Simulation summary

1. HfNbC2 [R-3m], (10-14) facet: DFT-PBEsol work function 3.7 eV
2. CaZr2N3 [I4/mmm]: DFT-PBEsol density 5.94 g/cm³, energy above competing phases 100 meV/atom, states at Fermi level 0.19 per eV per atom
3. Zr2SiAsSeS [P-4m2]: DFT (LDA) volume 17 Å³/atom
4. BiSc4Te3 [I4/mmm]: r²SCAN+rVV10 calculated band gap 0.0 eV
5. Y6ZrO12 [R-3]: r²SCAN+rVV10 density 5.21 g/cm³, energy above competing phases 77 meV/atom, cohesive energy 7.13 eV/atom
6. La17Se24 [P1]: DFT-r2SCAN formation energy -2.3 eV/atom
7. KCa2Y2ZrSb2Te2Br [P4/nmm]: DFT (LDA) bulk modulus 49 GPa
8. C15 HfMo2: DFT-r2SCAN shear modulus 71 GPa, Young's modulus 192 GPa
9. CaHf2SiO7 [Cmcm]: DFT-HSE06 calculated least direct gap 6.12 eV, calculated band gap with spin-orbit coupling 5.97 eV
10. Sr11P6O2 [C2]: DFT-r2SCAN density 3.66 g/cm³, cohesive energy 4.00 eV/atom
11. BeP2 [C2/c]: DFT-r2SCAN bulk modulus 95 GPa
12. P2Te3 [P2_1/c]: r²SCAN+rVV10 formation energy 0.1 eV/atom